DFT results

RPBE on rescaled rev-vdW-DF2 geometries predicts that interstitial hydrogen under the surface of ferromagnetic nickel(111) (least strongly bound atom of the H adlayer (10.5 nm⁻², 5 per cell), lowest-energy site at a depth of up to 2.15 Å, other adatoms remaining on the surface) (remark: the same calculation in rev-vdW-DF2 missed its lab check on pure metals) has a relative energy vs. surface H of 0.54 eV.
BEEF-vdW on rescaled rev-vdW-DF2 geometries gives H in a subsurface interstitial site below the Ni-terminated (100) face of Ni₂Si in the δ phase (lattice parameters b < a < c, adsorbed H at 9.6 atoms/nm² (5 per cell), the weakest-bound one placed in its lowest-energy site up to 2.15 Å deep, others left on the surface) (remark: the same calculation in rev-vdW-DF2 missed its lab check on pure metals; reference state: metastable, as a structure with two adatoms bonded lies lower) a relative energy vs. surface H of 0.86 eV.